Calculated properties

r²SCAN+rVV10 gives Ni_B^× in CaLaPt2Ni6B2 [P6/mmm, no. 191] (supercell of 36 atoms) (remark: doubtful: the average over energy may be far from the value at the Fermi level itself, and can even change the other way) a density of states within about 0.4 eV of the Fermi level of 0.623 states/eV per atom.

HSE predicts that Ga substituting for Sb in La2YSb2 [P4/mbm] (1 in 16) has a density of states within about 0.4 eV of the Fermi level of 0.648 states/eV per atom.